{"compound": "quartz (silica)", "space_group": "P3221, no. 154", "system": "(0001) surface plane, 7.3 Å film", "method": "DFT-r2SCAN", "ionization potential [eV]": 8.84, "observed": "SiO2 (amorphous): ionisation energy = 9.4 eV"}
{"compound": "MoSeTe", "space_group": "R3m, no. 160", "system": "freestanding sheet, 1 layer", "method": "r2SCAN+D3(BJ)", "remark": "doubtful", "ionization potential [eV]": 5.72}
{"compound": "wulfenite (PbMoO4)", "space_group": "I41/a", "system": "(001) surface, 12.0 Å film", "method": "r2SCAN+rVV10", "ionization potential [eV]": 7.20}
{"compound": "alpha-quartz GeO2", "space_group": "P3121", "system": "(0001) surface, 5.8 Å film", "method": "DFT-r2SCAN", "ionization potential [eV]": 8.57}
{"compound": "Bi2InSbS2Te4", "system": "neutral Bi_Te (site 4 of 4) in a sheet, 20-atom cell", "method": "DFT-r2SCAN", "remark": "doubtful", "ionization potential [eV]": 5.15}
{"compound": "SnSiO4 (010)", "space_group": "Cmmm, no. 65", "system": "6.4 Å film", "method": "DFT-PBE", "ionization potential [eV]": 7.48}
{"compound": "Ge4H", "system": "freestanding sheet, with Br for the outermost H", "method": "DFT-HSE06", "ionization potential [eV]": 5.75}
{"compound": "Ga2TeSe", "space_group": "P3m1, no. 156", "system": "freestanding sheet, 1 layer", "method": "DFT (LDA)", "remark": "doubtful", "ionization potential [eV]": 5.56}